- tetragonal Cd<sub>2</sub>MgS<sub>3</sub> [No. 139]: DFT-r2SCAN crystal density 4.892 g cm⁻³, mean nearest-neighbour distance 2.665 Å, lattice parameter along the a axis 3.808 Å, unit cell dimension c 16.17 Å, mean Mg-site bond distance (CN = 6) 2.674 Å
- orthorhombic ordered VS<sub>0.5</sub>Se<sub>1.5</sub> [No. 31]: r²SCAN+rVV10 crystal density 5.108 g cm⁻³, mean nearest-neighbour distance 2.402 Å, lattice parameter along the a axis 3.335 Å, lattice parameter b 5.919 Å, unit cell dimension c 12.21 Å, mean V-site bond distance (CN = 6) 2.463 Å
- Au3SiTe4 [I-42m]: DFT-PBEsol crystal density 8.109 g cm⁻³, mean nearest-neighbour distance 2.619 Å, lattice parameter along the a axis 6.123 Å, unit cell dimension c 12.34 Å, mean Au-site bond distance (CN = 4) 2.685 Å
- orthorhombic AgAuAl [No. 63]: DFT-r2SCAN crystal density 11.25 g cm⁻³, mean nearest-neighbour distance 2.689 Å
- Ta5Cr4 [I4/mmm]: DFT-r2SCAN crystal density 13.60 g cm⁻³, mean nearest-neighbour distance 2.624 Å, lattice parameter along the a axis 9.373 Å, unit cell dimension c 3.094 Å, mean Cr-site bond distance (CN = 8) 2.647 Å
- Ta2Ir12AlGa [I4/mmm]: DFT-PBEsol crystal density 20.04 g cm⁻³, mean nearest-neighbour distance 2.716 Å, lattice parameter along the a axis 5.474 Å, unit cell dimension c 15.29 Å, mean Ir-site bond distance (CN = 12) 2.726 Å
- cubic WC [No. 198]: DFT-r2SCAN crystal density 15.33 g cm⁻³, mean nearest-neighbour distance 2.202 Å, lattice parameter along the a axis 4.394 Å, min. NN distance for W 2.202 Å; vs lab value: WC (P-6m2): density = 15.63 g/cm³ (given as specific gravity)
- cubic TlTaO<sub>3</sub> [No. 227]: DFT-r2SCAN crystal density 9.464 g cm⁻³, mean nearest-neighbour distance 2.149 Å, lattice parameter along the a axis 10.68 Å, mean Tl-site bond distance (CN = 6) 2.767 Å; vs lab value: a = 10.66 Å (X-ray diffraction)
- trigonal Ba<sub>3</sub>La<sub>6</sub>CoCu<sub>2</sub> [No. 163]: DFT-r2SCAN crystal density 5.090 g cm⁻³, mean nearest-neighbour distance 3.131 Å, lattice parameter along the a axis 7.405 Å, unit cell dimension c 19.67 Å
- BaCuGe2 [R-3m]: DFT-r2SCAN crystal density 6.275 g cm⁻³, mean nearest-neighbour distance 2.718 Å, lattice parameter along the a axis 4.147 Å, unit cell dimension c 18.45 Å, mean Cu-site bond distance (CN = 6) 2.522 Å
- tetragonal Cs<sub>2</sub>MnBr<sub>4</sub> [No. 139]: DFT-HSE06 (remark: not the ground state) crystal density 3.993 g cm⁻³, mean nearest-neighbour distance 2.984 Å, lattice parameter along the a axis 5.474 Å, unit cell dimension c 17.78 Å, mean Cs-site bond distance (CN = 9) 3.785 Å; vs lab value: Cs2MnBr4 (orthorhombic, Pnma): density = 3.92 g/cm³ (X-ray density)
- tetragonal LaTaO<sub>4</sub> [No. 115]: DFT-r2SCAN crystal density 8.471 g cm⁻³, mean nearest-neighbour distance 2.159 Å, lattice parameter along the a axis 3.616 Å, unit cell dimension c 5.756 Å, mean La-site bond distance (CN = 4) 2.290 Å
- SrCa3MgIn3 [R-3m], R-3m order with 50% unlike pairs: DFT-r2SCAN crystal density 3.985 g cm⁻³, mean nearest-neighbour distance 3.347 Å, lattice parameter along the a axis 5.533 Å, unit cell dimension c 54.39 Å
- monoclinic Fe<sub>6</sub>PtPd [No. 8]: DFT-PBEsol crystal density 10.68 g cm⁻³, mean nearest-neighbour distance 2.589 Å, lattice parameter along the a axis 10.39 Å, lattice parameter b 7.336 Å, unit cell dimension c 8.211 Å, β (conventional cell) 108.4 °
- triclinic ordered AgBS<sub>0.5</sub>Se<sub>1.5</sub> [No. 1], ordered P1 structure with 50% unlike-atom pairs: DFT-HSE06 crystal density 5.768 g cm⁻³, mean nearest-neighbour distance 2.147 Å, lattice parameter along the a axis 5.699 Å, lattice parameter b 5.939 Å, unit cell dimension c 10.13 Å
- FePdB2 [Imma], spins alternating (110) planes: DFT-PBEsol crystal density 8.576 g cm⁻³, mean nearest-neighbour distance 1.987 Å
- hexagonal NbAuMg [No. 194]: DFT-r2SCAN crystal density 9.935 g cm⁻³, mean nearest-neighbour distance 2.715 Å, lattice parameter along the a axis 4.726 Å, unit cell dimension c 5.431 Å, mean Mg-site bond distance (CN = 3) 2.720 Å
- MnRh2Cd4 [P4/mmm]: DFT-r2SCAN (remark: doubtful: two programs disagree under PBEsol) crystal density 9.082 g cm⁻³
- Hf2ZrSnS8 [P-1], P-1 order: r²SCAN+D3(BJ) crystal density 5.031 g cm⁻³, mean nearest-neighbour distance 2.534 Å, lattice parameter along the a axis 6.956 Å, lattice parameter b 7.279 Å, unit cell dimension c 11.29 Å
- TaPd4 [I4/m]: DFT-r2SCAN crystal density 13.20 g cm⁻³, mean nearest-neighbour distance 2.754 Å, lattice parameter along the a axis 6.296 Å, unit cell dimension c 3.851 Å, mean Pd-site bond distance (CN = 12) 2.787 Å
- cubic Fe<sub>3</sub>As [No. 223]: DFT-r2SCAN crystal density 8.137 g cm⁻³, mean nearest-neighbour distance 2.381 Å, lattice parameter along the a axis 4.625 Å, min. NN distance for Fe 2.313 Å
- cubic Re<sub>3</sub>Ir [No. 221]: DFT-r2SCAN crystal density 21.45 g cm⁻³, mean nearest-neighbour distance 2.739 Å, lattice parameter along the a axis 3.874 Å, mean Re-site bond distance (CN = 12) 2.739 Å
- trigonal HfRuBr<sub>6</sub> [No. 162]: r²SCAN+rVV10 crystal density 5.543 g cm⁻³, mean nearest-neighbour distance 2.554 Å, unit cell dimension c 6.048 Å, mean Br-site bond distance (CN = 2) 2.577 Å
- hexagonal ordered Sr<sub>1.5</sub>Ca<sub>1.5</sub>As<sub>2</sub>Bi [No. 189]: DFT-r2SCAN crystal density 4.816 g cm⁻³, mean nearest-neighbour distance 2.923 Å, lattice parameter along the a axis 8.269 Å, unit cell dimension c 6.409 Å, mean radius of the first coordination shell around the bismuth site 3.001 Å